{"formula": "ordered In₀.₈Ga₀.₂As", "sg": "#119", "case": "(100) slab, 6.4-Å-thick slab", "xc": "LDA", "remark": "doubtful: it includes the strain energy of another functional's geometry", "specific surface energy [J/m²]": 0.73}
{"formula": "ScNbCo2", "sg": "P4/mmm", "case": "(110) surface, 4.3 Å film", "xc": "LDA", "remark": "doubtful: it includes the strain energy of another functional's geometry", "specific surface energy [J/m²]": 1.94}
{"formula": "yttrium fluoroselenide", "sg": "#194", "case": "(101̄0) slab, 3.5-Å-thick slab", "xc": "r2SCAN", "specific surface energy [J/m²]": 0.65}
{"formula": "Ca3Al2Si2", "sg": "Immm", "case": "(010) surface, 6.7 Å film", "xc": "r2SCAN", "specific surface energy [J/m²]": 1.02}
{"formula": "Rh2ZnGe", "sg": "Fm-3m", "case": "(110) surface, 6.3 Å film", "xc": "r2SCAN", "specific surface energy [J/m²]": 1.33}
{"formula": "CaZrO3", "sg": "Cmcm", "case": "(010) surface, 15.5 Å film", "xc": "SevenNet-l3i5 (machine-learned potential)", "specific surface energy [J/m²]": 1.36}
{"formula": "IrAsTe", "sg": "#29", "case": "(010) slab, 6.2-Å-thick slab", "xc": "MACE-MPA-0+D3(BJ) (machine-learned potential)", "specific surface energy [J/m²]": 1.31}
{"formula": "Al₆NbTi", "sg": "#12", "case": "(010) slab, 3.8-Å-thick slab", "xc": "PBEsol", "specific surface energy [J/m²]": 2.06}
{"formula": "TlCdSbCl6", "sg": "P312", "case": "(11-20) surface, 13.7 Å film", "xc": "PET-OMat-S (machine-learned potential)", "specific surface energy [J/m²]": 0.10}
{"formula": "Pt₃Mg", "sg": "#221", "case": "(111) slab, 11.3-Å-thick slab", "xc": "LDA", "remark": "doubtful: it includes the strain energy of another functional's geometry", "specific surface energy [J/m²]": 1.87}
{"formula": "Au2InSn", "sg": "R3m", "case": "(11-20) surface, 5.9 Å film", "xc": "LDA", "remark": "doubtful: it includes the strain energy of another functional's geometry", "specific surface energy [J/m²]": 0.92}
{"formula": "TiV2Ir", "sg": "Ama2", "case": "(110) surface, 3.9 Å film", "xc": "r²SCAN+SOC", "remark": "doubtful: it includes the strain energy of another functional's geometry", "specific surface energy [J/m²]": 2.61}
{"formula": "chromium tetraphosphide", "sg": "#15", "case": "(001) slab, 10.6-Å-thick slab", "xc": "PBEsol", "specific surface energy [J/m²]": 1.05}
{"formula": "Al₂Sc₆O", "sg": "#225", "case": "(111) slab, 15.2-Å-thick slab", "xc": "r²SCAN+rVV10", "specific surface energy [J/m²]": 1.57}
{"formula": "TiNiSb", "sg": "F-43m", "case": "(110) surface, 12.5 Å film", "xc": "HSE06", "remark": "doubtful: it includes the strain energy of another functional's geometry", "specific surface energy [J/m²]": 1.19}
{"formula": "AlRuCrHf", "sg": "#216", "case": "(110) slab, 15.4-Å-thick slab", "xc": "MACE-MPA-0 (machine-learned potential)", "specific surface energy [J/m²]": 1.75}